First-principles data

With PBEsol, we obtain for Pb substituting for Ag in Mg2AgInSe4 (Cm) (1 in 4) a substitution energy of 0.59 eV.